Simulation summary

Task: estimate the RPBE ΔSCF on r2SCAN+rVV10 geometries result for an Al atom (bonded to H and N, and to 2 Ni of the surface) of intact adsorbed AlH3(NMe3) on NiAl(110) (clean surface) (surface concentration Γ = 1.08 nm⁻²) (remark: its lab check passed, but had no case like this; its calibration, in a metal, may not carry over).
Answer: Al 2p3/2 binding energy (referenced to the Fermi level, calibrated to one measured line) 73.26 eV

Q: What does HSE06 ΔSCF on r2SCAN+rVV10 geometries give for an Al atom (in AlHO; bonded to O, and to 3 O of the surface) of the adsorbed product of the step (O)2AlMe* + H2O → (O)2Al(OH)* + CH4 (earlier: AlMe3 monomer binds at O-H and loses Me as CH4, then the grafted group loses Me as CH4 to another O-H) on hydroxylated α-Al2O3(0001) surface with 15.3 bridging OH groups per nm² (surface concentration Γ = 0.73 nm⁻²) (remark: its lab check passed, but had no case like this; its calibration, in a metal, may not carry over; the product may have lower forms)?
A: The Al 2p3/2 XPS peak position on a binding-energy scale zeroed at the adsorbate-free surface's vacuum level and calibrated with one measured line is 77.74 eV.

Task: estimate the PBEsol ΔSCF on r2SCAN+rVV10 geometries result for an Al atom (in C4H10AlO; bonded to O and C, and to Co of the surface) of reacted AlMe2(OiPr) (split into C4H10AlO (on Co and Si) and CH3 (on Si)) on clean CoSi2(111) surface with Si–Co–Si trilayer termination (surface concentration Γ = 0.91 nm⁻²) (remark: its lab check passed, but had no case like this; its calibration, in a metal, may not carry over; other products may be lower).
Answer: Al 2p3/2 binding energy (referenced to the Fermi level, calibrated to one measured line) 73.27 eV

Q: What does r2SCAN ΔSCF on r2SCAN+rVV10 geometries give for a surface Al atom (bonded to 3 N, and to F of the adsorbate; 0.1 Å above the adsorbate-free surface's top heavy atom; Al-N 1.88 to 1.92 Å, Al-adsorbate F 1.68 Å; one of 2 alike) beside reacted SF6 (split into F3S (on N) and 3 × F (on Al)) on AlN(10-10) (clean surface) (surface concentration Γ = 1.08 nm⁻²) (remark: its lab check passed, but had no case like this; its calibration, in a metal, may not carry over; other products may be lower)?
A: The Al 2p3/2 XPS peak position on a binding-energy scale zeroed at the adsorbate-free surface's vacuum level and calibrated with one measured line is 78.38 eV.

Task: estimate the HSE06 ΔSCF on r2SCAN+rVV10 geometries result for an Al atom (bonded to 3 C, and to N of the surface) of intact adsorbed AlEt3 on Si3N4(0001) (β phase, NH2: 6.0 nm⁻², NH: 6.0 nm⁻²) (surface concentration Γ = 0.67 nm⁻²) (remark: its lab check passed, but had no case like this; its calibration, in a metal, may not carry over).
Answer: Al 2p3/2 XPS peak position on a binding-energy scale zeroed at the adsorbate-free surface's vacuum level and calibrated with one measured line 75.69 eV

Q: What does HSE06 ΔSCF on r2SCAN+rVV10 geometries give for an Al atom (in C3H7AlO; bonded to O, and to 2 O of the surface) of the adsorbed product of the step O-AlMe(OiPr)* + H → O-Al(OiPr)* + CH4 (earlier: AlMe2(OiPr) monomer binds at O-H and loses Me as CH4) on α-cristobalite SiO2(101) with 4.9 single silanols per nm² (coverage 0.61 per nm²) (remark: its lab check passed, but had no case like this; its calibration, in a metal, may not carry over; the product may have lower forms)?
A: The Al 2p3/2 XPS peak position on a binding-energy scale zeroed at the adsorbate-free surface's vacuum level and calibrated with one measured line is 80.03 eV.

Q: What does r2SCAN ΔSCF on r2SCAN+rVV10 geometries give for a surface Al atom (bonded to 6 Ru and 3 Al, and to S of the adsorbate; 0.2 Å below the adsorbate-free surface's top heavy atom) beside intact adsorbed thiophene on RuAl(110) (clean surface) (surface concentration Γ = 1.00 nm⁻²) (remark: its lab check passed, but had no case like this; its calibration, in a metal, may not carry over; at best metastable, as a reacted form is lower)?
A: The Al 2p3/2 binding energy (referenced to the Fermi level, calibrated to one measured line) is 72.28 eV.

Task: estimate the PBEsol ΔSCF on r2SCAN+rVV10 geometries result for an Al atom (bonded to 3 C, and to O of the surface) of intact adsorbed AlEt3 on bare monoclinic HfO2(-111) (coverage 0.76 per nm²) (remark: its lab check passed, but had no case like this; its calibration, in a metal, may not carry over).
Answer: Al 2p3/2 XPS peak position on a binding-energy scale zeroed at the adsorbate-free surface's vacuum level and calibrated with one measured line 77.30 eV

Task: estimate the RPBE ΔSCF on r2SCAN+rVV10 geometries result for an Al atom (in C4H10Al; bonded to 2 C, and to O and 2 Ir of the surface) of reacted AlEt3 (split into C4H10Al (on Ir and O) and C2H5 (on O)) on Ir(111) with one fcc-bound O atom per four top-layer Ir atoms (2×2 periodicity) (surface concentration Γ = 0.98 nm⁻²) (remark: its lab check passed, but had no case like this; its calibration, in a metal, may not carry over; other products may be lower).
Answer: Al 2p3/2 binding energy (referenced to the Fermi level, calibrated to one measured line) 72.77 eV

Task: estimate the r2SCAN ΔSCF on r2SCAN+rVV10 geometries result for a surface Al atom (bonded to 9 Al, and to C of the adsorbate; 0.1 Å above the adsorbate-free surface's top heavy atom) beside intact adsorbed CO on clean Al(111) (surface concentration Γ = 0.91 nm⁻²) (remark: its lab check passed, but had no case like this).
Answer: Al 2p3/2 binding energy (referenced to the Fermi level, calibrated to one measured line) 72.91 eV, E_B(Al 2p3/2) − E_B(substrate Al 2p3/2) 0.26 eV, Al 2p3/2 initial-state shift vs. the substrate line 0.17 eV and relaxation contribution to the Al 2p3/2 chemical shift with respect to the substrate peak 0.09 eV

Q: What does PBEsol ΔSCF on r2SCAN+rVV10 geometries give for an Al atom (bonded to F and 2 C, and to 2 Cu of the surface) of intact adsorbed AlMe2F on clean Cu(111) (surface concentration Γ = 1.14 nm⁻²) (remark: its lab check passed, but had no case like this; its calibration, in a metal, may not carry over)?
A: The Al 2p3/2 binding energy (referenced to the Fermi level, calibrated to one measured line) is 72.50 eV.

Task: estimate the r2SCAN ΔSCF on r2SCAN+rVV10 geometries result for an Al atom (in CH3AlCl; bonded to C and Cl, and to 3 Rh of the surface) of reacted AlMe2Cl (split into CH3AlCl (on Rh) and CH3 (on Rh)) on clean Rh(111) (surface concentration Γ = 1.01 nm⁻²) (remark: its lab check passed, but had no case like this; its calibration, in a metal, may not carry over; other products may be lower).
Answer: Al 2p3/2 binding energy (referenced to the Fermi level, calibrated to one measured line) 72.62 eV